| crystal | symmetry | functional | shear modulus [GPa] | Young's modulus [GPa] |
|---|---|---|---|---|
| Cu3 Mg1 | R3m | r²SCAN | 46 | 121 |
| Cu1 Hf1 Ni4 | P6_3mc | r²SCAN | 81 | 215 |